[scalar-relativistic MP2] neutral Mn atom interacting with a neutral As atom in vacuum, lowest unrestricted SCF solution located (remark: less sure, as one determinant describes the pair poorly; unlike r2SCAN's): N↑ − N↓ at 1 Å separation = 0.00, N↑ − N↓ at 1.1 Å separation = 2, N↑ − N↓ at 1.2 Å separation = 6
[scalar-relativistic ωB97M-V] an isolated pair of neutral Pd and W atoms, lowest electronic state found, spin-unrestricted (remark: unlike r2SCAN's): N↑ − N↓ at 1.6 Å separation = 2
[scalar-relativistic PBE0] neutral Cr atom interacting with a neutral Pd atom in vacuum, lowest unrestricted SCF solution located (remark: unlike r2SCAN's): N↑ − N↓ at 1.4 Å separation = 2
[scalar-relativistic MP2] neutral Si atom interacting with a neutral Ti atom in vacuum, lowest unrestricted SCF solution located (remark: less sure, as one determinant describes the pair poorly; unlike r2SCAN's): N↑ − N↓ at 0.9 Å separation = 4